Computed values

Crystal & Symmetry & Method & Result \\
\hline
Cd4ZnSe5 & R3m & Boltzmann transport at a constant relaxation time (r²SCAN's bands fitted to HSE06's, with spin-orbit coupling) & maximum n-type power factor at 600 K (τ = 10 fs) 3.7 μW/(cm K²); n-type PF_max (best axis, 600 K, τ = 10 fs) 3.7 μW/(cm K²); p-type power factor maximised over carrier concentration at 600 K for a 10 fs scattering time 15.6 μW/(cm K²); maximum p-type power factor along the best axis at 600 K (τ = 10 fs) 18.6 μW/(cm K²); m*$_{cond}$ (p = 10²¹ cm⁻³, T = 600 K) 1.24 m0; thermopower at 600 K for hole doping of 10²¹ cm⁻³ within the constant scattering time approximation 84.2 uV/K \\
cinnabar-type mercury selenide & - & Boltzmann transport at a constant relaxation time (r²SCAN's bands fitted to HSE06's, with spin-orbit coupling) & maximum n-type power factor at 600 K (τ = 10 fs) 7.9 μW/(cm K²); n-type PF_max (best axis, 600 K, τ = 10 fs) 9.5 μW/(cm K²); p-type power factor maximised over carrier concentration at 600 K for a 10 fs scattering time 29.5 μW/(cm K²); maximum p-type power factor along the best axis at 600 K (τ = 10 fs) 34.0 μW/(cm K²); m*$_{cond}$ (p = 10²¹ cm⁻³, T = 600 K) 1.26 m0; thermopower at 600 K for hole doping of 10²¹ cm⁻³ within the constant scattering time approximation 111.8 uV/K \\
zinc blende Ge$_{0.5}$Si$_{0.5}$ & F$\bar{4}$3m, cubic & Boltzmann transport at a constant relaxation time (r²SCAN's bands fitted to HSE06's, with spin-orbit coupling) & maximum n-type power factor at 600 K (τ = 10 fs) 44.1 μW/(cm K²); n-type PF_max (best axis, 600 K, τ = 10 fs) 44.1 μW/(cm K²); p-type power factor maximised over carrier concentration at 600 K for a 10 fs scattering time 33.0 μW/(cm K²); maximum p-type power factor along the best axis at 600 K (τ = 10 fs) 33.0 μW/(cm K²); conductivity mass for n-type doping of 10²¹ cm⁻³ at 600 K 0.37 m0; S (n-type, 10²¹ cm⁻³, 600 K, constant τ) -76 uV/K \\